1. TaNbFe6 (P4/mmm): SevenNet-0 (machine-learned potential) formation energy referenced to the Pm-3m phases of NbFe3 and TaFe3 -0.017 meV per atom